{"compound": "PdAu9Ag2", "space_group": "P4/mmm, tetragonal", "method": "vdW-DF2", "DOS within ~0.4 eV of EF [states/eV per atom]": 0.295}
{"compound": "Ti2Co2Ni2GaAl", "space_group": "P-4m2, tetragonal", "system": "Co_Ti^0 (site 2 of 2), 32-atom simulation cell", "method": "DFT (r2SCAN)", "DOS within ~0.4 eV of EF [states/eV per atom]": 0.440, "electron spin polarization in an energy window around EF [%]": 9.71, "highest spin moment of any atom [Bohr magnetons]": 2.050}
{"compound": "Ca2PdAl3", "space_group": "P63/mmc, hexagonal", "method": "DFT-PBEsol", "remark": "without LO-TO splitting", "ω_max(Γ) [cm⁻¹]": 361}
{"compound": "Cr2TeO6", "system": "thin film exposing the (001) face, thickness ≈ 9 Å, Se substituted for the outermost O", "method": "rMGGAC", "remark": "doubtful", "vacuum work function [eV]": 4.84}
{"compound": "Y3Sc2In2N7", "space_group": "Imm2, orthorhombic", "method": "hybrid DFT (HSE06)", "theoretical maximum bandgap in the neighbourhood of the Fermi energy [eV]": 1.739, "theoretical HOMO-LUMO energy gap ΔEHL [eV]": 1.739}
{"compound": "FeCo2Pt(110) slab", "space_group": "P4mm, tetragonal", "system": "d_slab = 5.6 Å", "method": "HSEsol", "DOS within ~0.2 eV of EF [states/eV per atom]": 0.272, "electron spin polarization in an energy window around EF [%]": -13.45, "highest spin moment of any atom [Bohr magnetons]": 3.365}
{"compound": "Cs2Mn3Se4", "space_group": "Ibam, orthorhombic", "system": "Va_Se^0, supercell size: 36 atoms, reference: pure elements", "method": "r2SCAN+rVV10", "remark": "not the ground state; doubtful: it includes the strain energy of another functional's geometry", "energy of formation [eV]": 3.97}
{"compound": "HfNb2Ge", "system": "(001) film, about 8 Å thick (on the ordered crystal's own axes)", "method": "vdW-DF-C09", "DOS within ~0.2 eV of EF [states/eV per atom]": 0.915}